Simulation summary

We ran r²SCAN on an O atom (bonded to 3 In and 1 Zn; 2.99 Å from the defect) at interstitial H (charge -1; as a hydroxyl; nearest metals In at 2.6 Å, In at 2.6 Å, In at 2.8 Å, In at 2.9 Å and Zn at 2.9 Å) in amorphous In-Ga-Zn-O (In:Ga:Zn = 10:1:1) (remark: not checked against measurements; a learned potential made the glass; metals trap two of the electrons, and in HSE06 such forms are almost never as stable as charge +1; includes a lasting rearrangement of the glass; without the cell's charged background, about 0.2 eV higher per unit of positive charge; with the core hole its sign may differ) and found that its initial-state ΔBE(O 1s) vs. the O mean in the defect-free film is 0.35 eV and its initial-state O 1s core-level binding energy shift relative to the same atom in the defect-free structure is -0.09 eV.
We ran r²SCAN on an O atom (bonded to 1 Ga and 3 Zn; 3.42 Å from the defect) at an O vacancy holding one H (charge +1; as H on metal; the missing O was bonded to 1 Ga and 2 Zn; nearest metals Ga at 1.7 Å, Zn at 1.9 Å, Zn at 3.3 Å, Zn at 3.3 Å and Ga at 3.3 Å) in amorphous gallium zinc oxide with an atomic Ga:Zn ratio of 1:2 (remark: not checked against measurements; a learned potential made the glass; without the cell's charged background, about 0.2 eV higher per unit of positive charge; with the core hole its sign may differ) and found that its initial-state ΔBE(O 1s) vs. the O mean in the defect-free film is 0.19 eV and its initial-state O 1s core-level binding energy shift relative to the same atom in the defect-free structure is -0.17 eV.